Computed values

compound  symmetry  method  remark  result
tetragonal Hf3Rh2Pt  #123  LDA  doubtful  N(E) within ~0.2 eV of EF 0.913 states/eV per atom
tetragonal TaIn3  #139  r²SCAN  -  N(E) within ~0.2 eV of EF 0.227 states/eV per atom; mean Fermi velocity ⟨vF⟩ 3.651 10⁵ m/s